First-principles data

β-ZrF4(100) with one additional formula unit of ZrF4, ligand transfer F* + AlCl(CH3)2 → Cl* + AlF(CH3)2, which hands Cl to the added Zr atom (originally bonded to 6 F; already with 1 Cl in place of as many F), 1.54 nm² surface cell by ωB97M-V//r²SCAN+rVV10 (remark: r2SCAN+rVV10 missed its lab check on barriers; a lower path may exist) → activation barrier (from the adsorbed state) 0.92 eV, transition-state energy (relative to the separated reactants) -0.66 eV, reverse barrier (from the adsorbed products) 0.71 eV
NiSi2 (Fm-3m), Ir migration by the vacancy mechanism, on Ni's site, paired with a vacancy of Ni by RPBE on r²SCAN geometries (remark: not checked against measurements; an upper bound; activation energies built on it missed their lab check) → migration barrier (in all three dimensions) 3.99 eV, top of the highest hop in which the guest moves (above the lowest guest-vacancy pair) 2.55 eV